Computed values

We ran harmonic transition-state theory on r2SCAN+rVV10//rev-vdW-DF2 on the reaction Ru(C6H6)(tmm)* → Ru(cyclo[CCHCHCHCHCH])(tmm)* + H* on Ru(0001) precovered with 7.5 NH per nm² (1.59 nm² cell, tmm: trimethylenemethane) (remark: the same calculation in rev-vdW-DF2 missed its lab check on clean surfaces' barriers; the layer has a lower arrangement that the search missed; the barrier may be too high, as the path starts above the reactants' lowest state; may be too fast, as any rise to the separated fragments isn't counted) and found that its log10 of the forward rate constant in s⁻¹ (200 °C) is 6.7, its log10 of the forward rate constant in s⁻¹ (300 °C) is 7.8 and its log10 of the forward rate constant in s⁻¹ (400 °C) is 8.6. When the reaction Ga(C2H5)3(g) → Ga(C2H5)2* + C2H5* (dissociative adsorption; Ga(C2H5)2 goes to the Sb atom and C2H5 to the In atom) at two bonded surface atoms (bare In and bare Sb) on clean InSb (110) (in-plane supercell area 1.80 nm²) is calculated with r2SCAN+rVV10, the length of the new Ga-Sb bond in the product is 2.60 Å and the length of the new C-In bond in the product is 2.20 Å. We ran ωB97M-V//r2SCAN+rVV10 on the etch reaction MgO(s) + 2 HCl(g) + THF(g) → MgCl2(THF)(g) + H2O(g) of MgO in its bulk form (space group Fm-3m) (remark: only r2SCAN+rVV10 has a lab check's verdict) and found that its overall reaction energy per atom removed is 0.13 eV. When the reaction Si-C + HBr → Si-Br + H-C of one molecule with one Si-C bond in hydrogenated amorphous silicon carbide (SiC:H) with 42% H (modelled as Si40C44H60) (at one 1.88 Å bond picked for a low transition state, with the attacked Si bonded to 3 C and 1 Si, and the leaving C to 2 H and 2 Si at angles of 111°, 111° and 112° to the bond) is calculated with r2SCAN+rVV10 (remark: barely checked against measurements; the glass is a bond-switching model; probably about 0.2 eV too low, to judge by coupled cluster on molecules), the transition-state energy (relative to the free gas and the empty glass) is 0.53 eV and the activation barrier (from the molecule's lowest state beside the bond) is 0.83 eV. When an O atom (bonded to 2 In and 2 Zn; 3.08 Å from the defect) at interstitial H (charge +1; as a hydroxyl; nearest metals Zn at 2.2 Å, Zn at 2.3 Å, Zn at 2.4 Å, Zn at 2.5 Å and Zn at 2.6 Å) in amorphous In-Zn oxide (In:Zn = 1:5) is calculated with DFT-r2SCAN (remark: not checked against measurements; a learned potential made the glass; without the cell's charged background, about 0.2 eV higher per unit of positive charge; with the core hole its sign may differ), the initial-state O 1s binding-energy shift (relative to its element's mean in the defect-free film) is -0.23 eV and the initial-state O 1s binding-energy shift (relative to the same atom without the defect) is -0.01 eV. When a zero-bias junction of FE Hf$_{0.5}$Zr$_{0.5}$O$_2$(001) (Pca2_1) with N-terminated TiN(111) on both sides (ordered-alloy film of 8 cation layers, rocksalt TiN strained to the film lattice, monodomain with sharp interfaces, P relative to cubic fluorite, 1/2 H added per outermost cation at the top interface, P directed toward the top electrode) is calculated with r2SCAN+rVV10 (remark: the same calculation in HSE06 missed its lab check; an electrode reconstructed), the electron barrier (interface that the polarization points away from) is 2.67 eV, the electron barrier (interface that the polarization points toward) is 3.93 eV, the hole barrier (interface that the polarization points away from) is 1.98 eV and the hole barrier (interface that the polarization points toward) is 0.71 eV. We ran DD-r2SCAN + one-dimensional multiphonon theory with HSE06 coupling on As on Al's site in wurtzite AlN (space group P63mc) (net spin 1 μB at charge -3 and 0 μB at charge -4) (remark: one charge is never the lowest (negative U); an unsure charge correction; the repulsion is overstated; such values missed their lab check badly, and real capture can be far faster) and found that its direct multiphonon capture cross-section at 300 K (electron capture at charge -3) is 1.9e-24 cm². We ran rev-vdW-DF2 on the band of the symmetric Mo-C stretch of CH3 bonded to three Mo (one mode per cell) at the reacting site before the step Me* + H* → CH4 (earlier: CH4 dissociates at a bond to H) on bare Mo(110) (1.1 nm² cell) and found that its mean length of the stretching bonds is 2.346 Å. When Cu at the B position in cubic boron monoarsenide (in its lowest form at each charge) is calculated with DFT-HSE06 (remark: not checked against measurements), the change in formation energy at a hydrostatic volume change of -1.5% (charge -1, Fermi level at the valence band top) is 158 meV, the change in formation energy at a hydrostatic volume change of +1.5% (charge -1, Fermi level at the valence band top) is -155 meV, the change in formation energy at -2% biaxial strain in the (001) plane in the most favourable orientation (charge -1, Fermi level at the valence band top) is 113 meV, the change in formation energy at +2% biaxial strain in the (001) plane in the most favourable orientation (charge -1, Fermi level at the valence band top) is -668 meV and the change in formation energy at +1% strain under uniaxial stress along [110] in the most favourable orientation (charge -1, Fermi level at the valence band top) is -165 meV. When a Ga atom (bonded to 4 O; 3.77 Å from the defect) at interstitial H (charge -1; as H on metal; nearest metals Ga at 1.7 Å, In at 2.2 Å, Ga at 2.8 Å, Zn at 2.9 Å and In at 3.0 Å) in amorphous In-Ga-Zn oxide (In:Ga:Zn = 2:3:1) is calculated with DFT-r2SCAN (remark: not checked against measurements; a learned potential made the glass; usually not the lowest form at this charge; includes a lasting rearrangement of the glass; without the cell's charged background, about 0.2 eV higher per unit of positive charge; with the core hole its sign may differ), the initial-state Ga 1s binding-energy shift (relative to its element's mean in the defect-free film) is -0.45 eV and the initial-state Ga 1s binding-energy shift (relative to the same atom without the defect) is 0.09 eV. When P bound to the Mo vacancy in Mo$_3$Al (space group Pm-3n) (P coordination: 11 Mo + 1 Al, one Al shifted from Al site to Mo site, includes vacancy creation, P source: PH$_3$ (H$_2$ evolved), reference for removed Mo: pure element) is calculated with DFT-r2SCAN (remark: not checked against measurements), the solution energy (without zero-point energy) is 0.88 eV and the solution energy (with zero-point energy) is 0.68 eV. We ran rev-vdW-DF2 + harmonic transition-state theory on near-surface P diffusion into the Si-terminated IrSi(011) slab (b < a < c convention, P at 1.3 atoms/nm², from its ground-state adsorption site into its ground-state site within 2.15 Å) (remark: not checked against measurements; a lower route may have been missed; the saddle leads to a state with a displaced host atom) and found that its log10 of the rate constant in s⁻¹ (200 °C) is -13.8, its log10 of the rate constant in s⁻¹ (300 °C) is -9.2 and its log10 of the rate constant in s⁻¹ (400 °C) is -6.0. When As$_{Zn}$ in MgZnSe$_2$ (space group P-4m2) (alloy with ordered site occupancies) is calculated with DD-RSH-CAM (remark: a charge may not be stable), the transition level above valence band (+3/+2) is 0.28 eV, the transition level below conduction band (+3/+2) is 3.47 eV, the transition level above valence band (-1/-2) is 3.73 eV and the transition level below conduction band (-1/-2) is 0.02 eV. We ran HSE06-D3(BJ)//r2SCAN+rVV10 on the etch step (*N)2Si(OH)2 + H2O(g) + H2O(g) → (*N)Si(OH)3 + *NH + H2O(g) (H2O breaking the Si-N back bond, with a second H2O as the proton's relay; once the site has reacted with 1 H2O; the site also has a dative bond to *NH2) on β-Si$_3$N$_4$(0001) with surface group densities of 6.0 nm⁻² for OH and 6.0 nm⁻² for NH (A$_{cell}$ = 1.50 nm²) (remark: r2SCAN+rVV10 missed its lab check on barriers; a higher saddle may lie on the way; includes the relief of any strain from the step before; the saddle covers only part of the step; the surface is metastable, as it has a lower form) and found that its activation barrier (from the adsorbed state) is 1.45 eV, its transition-state energy (relative to the separated reactants) is 0.25 eV and its reverse barrier (from the adsorbed products) is 0.48 eV. We ran optB88-vdW//rev-vdW-DF2 on the reaction Si3H8* → SiH3SiH2* + SiH3* on Si-terminated NiSi2(111) precovered with 15.6 Si per nm² (1.15 nm² cell) (remark: the same calculation in rev-vdW-DF2 missed its lab check on clean surfaces' barriers) and found that its activation barrier from the adsorbed reactant is 1.15 eV, its energy of the transition state relative to the gas-phase reactant is 0.61 eV and its energy of the transition state less that on the clean surface, both relative to the gas is 0.30 eV. We ran DFT-HSE06 on the W$_{Hf}$–Al$_{Zr}$ pair in HfZrO$_4$ (hafnium zirconate) (space group Pc) (ordered alloy, ground-state structure in each charge state) (remark: the supercell may bias an open shell's anisotropy; not checked against measurements) and found that its change in formation energy at a hydrostatic volume change of -1.5% (charge 0) is -179 meV, its change in formation energy at a hydrostatic volume change of +1.5% (charge 0) is 156 meV, its change in formation energy at -2% biaxial strain in the (001) plane (charge 0) is -441 meV, its change in formation energy at -1% strain under uniaxial stress along [100] (charge 0) is -48 meV and its change in formation energy at +1% strain under uniaxial stress along [100] (charge 0) is 30 meV. We ran r2SCAN+rVV10 on Mn$_{Ge}$ in alpha-germanium(II) selenide (space group Pnma) (remark: this charge state isn't settled) and found that its distance from the Mn atom to its nearest neighbour, Se (charge 0) is 2.57 Å, its displacement of the Mn atom from the lattice site (charge 0) is 0.61 Å, its distance from the Mn atom to its nearest neighbour, Se (charge -2) is 2.56 Å and its displacement of the Mn atom from the lattice site (charge -2) is 0.74 Å. We ran DFT (LDA) on a parallel-aligned van der Waals bilayer of MoSi$_2$N$_4$ with an AbBcBbA bottom layer and a BcCaCcB top layer (biaxially strained by -2%, stacking written from the bottom layer up, anion sites capitalized) (remark: not checked against measurements) and found that its valence band maximum relative to the vacuum above is -5.725 eV and its conduction band minimum relative to the vacuum above is -3.572 eV. We ran DD-PBE0 on HSE06 geometries on the Y$_{Zr}$–N$_{O}$ pair in monoclinic zirconium(IV) oxide (charge +3, spin 1/2, on the O site with 3 Zr at a mean 2.09 Å, about C1 symmetry, nucleus: O with 1 N at 1.36 Å and 3 Zr at 2.26 to 2.41 Å, 1.36 Å from the atom with the most spin) and found that its isotropic ¹⁷O hyperfine coupling a is -12.4 MHz, its axial ¹⁷O hyperfine coupling b (A∥ = a + 2b) is -22.4 MHz, its quadrupole coupling eQVzz/h of ¹⁷O is -12.2 MHz and its net spin on the atom (in its Voronoi cell) is 0.117 electrons. When diffusion of the Rh self-interstitial along the Σ3 (112)[1-10] symmetric tilt grain boundary in CsCl-type RhAl is calculated with RPBE (remark: not checked against measurements), the migration barrier in the easiest direction minus the bulk's, plus the segregation energy is -1.94 eV. We ran r2SCAN on HSE06 geometries on Co on Ti's site in anatase TiO2 (space group I41/amd) (charge -1, spin 2, about Cs symmetry, nucleus: O with 2 Ti at 1.92 to 1.93 Å and 1 Co at 1.96 Å, 1.96 Å from the atom with the most spin) and found that its quadrupole coupling eQVzz/h of ¹⁷O is 1.06 MHz and its net spin on the atom (in its Voronoi cell) is 0.191 electrons. We ran PBEsol ΔSCF on r2SCAN+rVV10 geometries on an O atom (bonded to H and C, and to Al of the surface) of intact adsorbed HCOOH on bare Al(111) slab (areal coverage of 0.91 per square nanometer) (remark: its lab check passed, but had no case like this) and found that its core-level O 1s binding energy (from the Fermi level, calibrated to one measured line) is 533.36 eV. When one Ar atom in Zr$_2$Al$_2$O$_7$ in the amorphous state (at one cell's bottleneck, in a ring of 4 Al, 1 Zr and 5 O atoms, centred 1.76 Å from the nearest atom of the undisturbed glass, closest contact Ar to O 2.34 Å, at the transition state) is calculated with r2SCAN+rVV10 (remark: a learned potential made the glass; bonds of the glass change; a lower path may be missing), the harmonic wavenumber of the guest with the glass held still (highest mode) is 400 cm-1 and the harmonic wavenumber of the guest with the glass held still (2nd highest mode) is 270 cm-1. We ran DFT-HSE06 on Os$_{Hf}$ in baddeleyite-type hafnium(IV) oxide (spin-1/2 center with charge -3 and roughly C1 symmetry) (remark: this charge is never the stable one) and found that its net spin on all the Hf atoms is -0.04 electrons, its net spin on all the O atoms is 0.15 electrons and its net spin on all the Os atoms is 0.89 electrons.